Cu2Sb-type MnAlGe (P4/nmm), As substituting for Al, 1 in 8; DFT-PBEsol; density of electronic states g(E) within roughly 0.4 eV on either side of the Fermi level 0.583 states/eV per atom; DOS spin polarization near EF -46.24 %; net spin magnetization integrated over the cell 10.86 μB; maximum atom-resolved spin moment 1.648 μB
Al11MnLa (P-1, no. 2), Ni atom occupying an Al lattice site (Ni_Al) (next to 10 Al), 1 of 22 replaced; DFT (LDA); density of electronic states g(E) within roughly 0.4 eV on either side of the Fermi level 0.447 states/eV per atom
V2Nb3HfN6 (P3m1, no. 156), Zr atom occupying a Hf lattice site (Zr_Hf), 1 of 4 replaced; DFT (r2SCAN); density of electronic states g(E) within roughly 0.4 eV on either side of the Fermi level 0.311 states/eV per atom
CaMgCu (Pbcm); hybrid DFT (HSE06); density of electronic states g(E) within roughly 0.4 eV on either side of the Fermi level 0.439 states/eV per atom
Ni3C (R-3c, no. 167), Al atom occupying a Ni lattice site (Al_Ni), 4.17% Al-doped; DFT (LDA); density of electronic states g(E) within roughly 0.4 eV on either side of the Fermi level 0.571 states/eV per atom
CoRh7 (Fm-3m, no. 225), Ir atom occupying a Rh lattice site (Ir_Rh) (next to 12 Rh), 1 of 28 replaced; DFT (LDA) (remark: not the ground state); density of electronic states g(E) within roughly 0.4 eV on either side of the Fermi level 1.452 states/eV per atom; DOS spin polarization near EF 1.65 %; net spin magnetization integrated over the cell 9.996 μB; maximum atom-resolved spin moment 1.571 μB
1T-SiTe2 (P-3m1); hybrid DFT (HSE06) (remark: doubtful); density of electronic states g(E) within roughly 0.4 eV on either side of the Fermi level 0.280 states/eV per atom
IrHf2 (Fd-3m, no. 227), Nb atom occupying a Hf lattice site (Nb_Hf) (6-fold site), 1 of 16 replaced; hybrid DFT (HSE06); density of electronic states g(E) within roughly 0.4 eV on either side of the Fermi level 0.635 states/eV per atom
IrTi3O (110) surface (Cmcm, no. 63), 11.4 Å thick film; DFT (r2SCAN); density of electronic states g(E) within roughly 0.4 eV on either side of the Fermi level 0.774 states/eV per atom
Ti5N2 (P-1), neutral Ti vacancy (site 2 of 3), 28-atom cell; MS-PBEl; density of electronic states g(E) within roughly 0.4 eV on either side of the Fermi level 0.715 states/eV per atom
AlB2-type ZrB2, Br atom occupying a B lattice site (Br_B), 1 of 16 replaced; DFT (r2SCAN); density of electronic states g(E) within roughly 0.4 eV on either side of the Fermi level 0.203 states/eV per atom
SnCuO3 (R-3, no. 148); DFT-PBEsol; density of electronic states g(E) within roughly 0.4 eV on either side of the Fermi level 0.483 states/eV per atom; DOS spin polarization near EF -81.84 %; maximum atom-resolved spin moment 0.614 μB
Hf2CrMn3 (R-3m); DFT (r2SCAN) (remark: doubtful); density of electronic states g(E) within roughly 0.4 eV on either side of the Fermi level 0.675 states/eV per atom; DOS spin polarization near EF -3.52 %; maximum atom-resolved spin moment 2.751 μB
Ga6Ti (P63/mmc, no. 194), Sc atom occupying a Ti lattice site (Sc_Ti), 1 of 6 replaced; DFT (LDA); density of electronic states g(E) within roughly 0.4 eV on either side of the Fermi level 0.394 states/eV per atom
Ni3Co (P-6m2, no. 187); DFT-PBEsol; density of electronic states g(E) within roughly 0.4 eV on either side of the Fermi level 1.316 states/eV per atom; DOS spin polarization near EF -70.03 %; maximum atom-resolved spin moment 1.733 μB [experimental value: Ni3Co (Fm-3m): ordered moment 1.9 μB (for Co, neutron diffraction)]
Cu4AgCo2 (R3m, no. 160), Fe atom occupying a Co lattice site (Fe_Co) (site 1 of 2), 25% Fe-doped; DFT-PBEsol; density of electronic states g(E) within roughly 0.4 eV on either side of the Fermi level 0.704 states/eV per atom; DOS spin polarization near EF -52.15 %; net spin magnetization integrated over the cell 7.344 μB; maximum atom-resolved spin moment 2.525 μB